Calculated properties

crystal	case	method	remark	result
a bilayer of α-In2Se3-type In2Te3 (fourfold side down) sliding from AbBcA BcCaB to AbBcA CaAbC stacking	sites lettered from the bottom, anions in capitals	optB86b-vdW	not checked against measurements; rough, as the gap is nearly or fully closed; a layer's own planes slip at some shifts, so it may keep its form only by symmetry	change in the electrostatic potential step (vacuum above minus below) 27.8 mV; switchable 2D polarization (half the magnitude of the change in the vertical dipole per area) 0.123 pC/m
fluorinated monoclinic ZrO2(-111), with 18.0 F per nm²	reaction Zr(CF3COO)3* + F* → Zr vacancy + ZrF(CF3COO)3(g) at a top Zr atom (originally bonded to 6 F; already out on the surface, 6.4 Å from its lattice site), in a rebuilt form of the surface, 1.33 nm² cell	RPBE//r²SCAN+rVV10	not checked against measurements; includes a rearrangement of the surface; the surface has many rebuilt forms, and lower ones may exist; the surface is metastable, as it has a lower form	desorption energy of the etch product 0.47 eV
amorphous In-Ga-Zn-O (In:Ga:Zn = 1:1:4)	O atom (bonded to 1 In and 3 Zn; to 2 In and 2 Zn without the defect; 3.28 Å from the defect) at an O vacancy (charge +2; the missing O was bonded to 2 In and 2 Zn; nearest metals Zn at 2.2 Å, Zn at 2.2 Å, Ga at 2.7 Å, In at 2.8 Å and In at 2.9 Å)	LAK on r²SCAN geometries	such values missed their lab check; a learned potential made the glass	quadrupole coupling C_Q of ¹⁷O -3.26 MHz
amorphous In-Ga-Zn-O (In:Ga:Zn = 2:1:2)	O atom (of a hydroxyl; neighbours Ga at 1.86 Å (which has 4 O), Zn at 2.00 Å (4 O); H at 0.975 Å; 0.97 Å from the defect) at interstitial H (charge +1; as a hydroxyl; nearest metals Ga at 2.4 Å, Zn at 2.4 Å, Ga at 2.9 Å, Zn at 3.0 Å and In at 3.3 Å), spectrum broadened by 1 eV, photon energies calibrated using the experimental ZnO peak	r²SCAN with half a core hole	such values missed their lab check; a learned potential made the glass	onset of the O K-edge absorption (where the cross-section reaches 0.25 Mb) 534.16 eV; centroid of the O K-edge absorption (over 528 to 548 eV) 540.36 eV; peak energy of the O K-edge absorption (1st of 4 peaks) 537.3 eV; peak energy of the O K-edge absorption (2nd of 4 peaks) 538.8 eV; peak energy of the O K-edge absorption (3rd of 4 peaks) 542.6 eV; peak energy of the O K-edge absorption (4th of 4 peaks) 545.7 eV
short-circuited Pt(001)/BaTiO₃(001)/Pt(001) capacitor with a tetragonal P4mm film	t = 25 cation planes, BaO termination, face-centred cubic Pt electrodes at the film's in-plane lattice constant, abrupt monodomain slab	TASK on r²SCAN+rVV10 geometries	the same calculation in r2SCAN+rVV10 missed its lab check; includes any change in the interface's bonding	change in the electron barrier on polarization switching (pointing away from the electrode minus toward it) -0.55 eV
polar orthorhombic (Pca21) HfO2 with Al on 6.25% of the cation sites and H on 3.12% of the anion sites	stress-free, one quasi-random Hf30Al2O62H2 cell, lowest unconstrained path found for polarization reversal in 32 formula units	r²SCAN+rVV10	not checked against measurements	switching barrier 63.5 meV per formula unit
zinc blende GaAs	complex formed by Be incorporated on the Ga sublattice and the As vacancy, charge 0, Cs symmetry, local vibrational mode: the 2nd highest of 3, mainly a stretch of As-Be	RPBE at r²SCAN's lattice	-	harmonic wavenumber (64-site cell, one k-point) 589 cm-1
cleavage of the Ge–O bond by HCl in water for the Ge(OH)-OGeOH cluster model of GeO	with 3 extra water molecules treated explicitly, 1 mol L⁻¹ preassembled etchant, via an associative pathway	r²SCAN-D4/SMD//B3LYP-D4	this method missed its lab check	Gibbs energy of the first intermediate relative to the separated reactants (adduct, 25 °C) -30.0 kJ/mol; Gibbs energy of the second transition state relative to the separated reactants (H transfer, 25 °C) -15.5 kJ/mol; Gibbs energy of the second intermediate relative to the separated reactants (adduct, 25 °C) -21.7 kJ/mol; Gibbs energy of the third transition state relative to the separated reactants (H transfer, 25 °C) -15.9 kJ/mol; Gibbs energy of the third intermediate relative to the separated reactants (adduct, 25 °C) -21.7 kJ/mol; Gibbs energy of the fourth transition state relative to the separated reactants (Ge-Cl forms and Ge-O breaks, 25 °C) -3.1 kJ/mol